Calculated properties

C<sub>3</sub>H<sub>7</sub>FeN<sub>2</sub>O<sub>2</sub>S [P-1]
functional: r²SCAN+rVV10
hydrostatic pressure coefficient of the energy gap: -70.6 meV/GPa
computed volume deformation potential of the band gap a<sub>V</sub>: 0.77 eV
computed change in the smallest direct energy gap per unit volumetric strain: 0.99 eV
logarithmic derivative of the magnetic moment with respect to volume: 2.42
bulk modulus of elasticity: 11.0 GPa

MgSiSe<sub>3</sub> [P2<sub>1</sub>/c]
functional: r²SCAN+rVV10
hydrostatic pressure coefficient of the energy gap: -13.0 meV/GPa
computed volume deformation potential of the band gap a<sub>V</sub>: 0.30 eV
bulk modulus of elasticity: 22.8 GPa

Ba(OH)Br·2H2O [P4/nmm]
functional: r²SCAN+rVV10
hydrostatic pressure coefficient of the energy gap: -47.4 meV/GPa
computed volume deformation potential of the band gap a<sub>V</sub>: 1.40 eV
computed change in the smallest direct energy gap per unit volumetric strain: 1.36 eV
bulk modulus of elasticity: 29.6 GPa

Sr<sub>3</sub>(AsO<sub>4</sub>)<sub>2</sub> (tristrontium diarsenate) [R-3m]
functional: DFT (r2SCAN)
hydrostatic pressure coefficient of the energy gap: 65.3 meV/GPa
computed volume deformation potential of the band gap a<sub>V</sub>: -5.91 eV
computed change in the smallest direct energy gap per unit volumetric strain: -4.88 eV
bulk modulus of elasticity: 90.5 GPa